Computed values

Calculations on ZrTi3O8 (space group P-4m2) (at 8 GPa) with GFN1-xTB (tight binding) yield an electron effective mass of 1.09 electron masses.
With DFT-PBEsol, we obtain for indium gallium aluminum arsenide (In₂Ga₂AlAs₅) (space group Imm2, No. 44) (under biaxial strain of +3.6% in the (001) plane, other dimensions fixed) a calculated band gap of 0.00 eV.